Computed values

When HgZn(SeCN)4 [I-4] is calculated with DFT (r2SCAN), the N 2p orbital occupancy per atom is 3.8, the centre of gravity of the occupied N 2p states with respect to the top of the valence band is -4.26 eV, the Se 4p orbital occupancy per atom is 4.2 and the centre of gravity of the occupied Se 4p states with respect to the top of the valence band is -1.89 eV. We ran DFT (r2SCAN) on Re2Co21B6 [Fm-3m] and found that its Re 5d orbital occupancy per atom is 5.9, its mean energy of the filled rhenium 5d states measured from the Fermi level is -3.79 eV, its Co 3d orbital occupancy per atom is 7.8, its mean energy of the filled cobalt 3d states measured from the Fermi level is -2.66 eV, its B 2p orbital occupancy per atom is 2.8 and its mean energy of the filled boron 2p states measured from the Fermi level is -4.83 eV. When Rh3AgIn4 [R-3m] is calculated with DFT (r2SCAN), the Rh 4d orbital occupancy per atom is 8.5, the mean energy of the filled rhodium 4d states measured from the Fermi level is -2.28 eV, the Ag 4d orbital occupancy per atom is 9.7, the mean energy of the filled silver 4d states measured from the Fermi level is -5.74 eV, the In 5s orbital occupancy per atom is 1.0 and the mean energy of the filled indium 5s states measured from the Fermi level is -6.81 eV. When Nb2PdS5 [C2/m] is calculated with DFT (r2SCAN), the Pd 4d orbital occupancy per atom is 8.9, the mean energy of the filled palladium 4d states measured from the Fermi level is -3.11 eV, the Nb 4d orbital occupancy per atom is 4.0, the S 3p orbital occupancy per atom is 4.4 and the mean energy of the filled sulfur 3p states measured from the Fermi level is -3.47 eV. We ran r²SCAN+rVV10 on Na2TlBiBr6 [R3] and found that its Br 4p orbital occupancy per atom is 5.5 and its centre of gravity of the occupied Br 4p states with respect to the top of the valence band is -1.73 eV. When Zr2GeSb [R-3m] is calculated with DFT (r2SCAN), the Zr 4d orbital occupancy per atom is 3.0, the mean energy of the filled zirconium 4d states measured from the Fermi level is -2.62 eV, the Ge 4s orbital occupancy per atom is 1.4, the mean energy of the filled germanium 4s states measured from the Fermi level is -8.95 eV, the Ge 4p orbital occupancy per atom is 3.1 and the mean energy of the filled germanium 4p states measured from the Fermi level is -2.78 eV. We ran DFT (r2SCAN) on HfCu4Ag [F-43m] and found that its Hf 5d orbital occupancy per atom is 3.3, its mean energy of the filled hafnium 5d states measured from the Fermi level is -2.82 eV, its Cu 3d orbital occupancy per atom is 9.7, its mean energy of the filled copper 3d states measured from the Fermi level is -3.28 eV, its Ag 4d orbital occupancy per atom is 9.7 and its mean energy of the filled silver 4d states measured from the Fermi level is -5.39 eV. When Tl2MoO2F4 [Ama2] is calculated with DFT (r2SCAN), the Tl 6s orbital occupancy per atom is 1.9, the centre of gravity of the occupied Tl 6s states with respect to the top of the valence band is -1.62 eV, the Tl 6p orbital occupancy per atom is 0.4, the centre of gravity of the occupied Tl 6p states with respect to the top of the valence band is -2.99 eV, the Mo 4d orbital occupancy per atom is 3.2 and the centre of gravity of the occupied Mo 4d states with respect to the top of the valence band is -4.27 eV.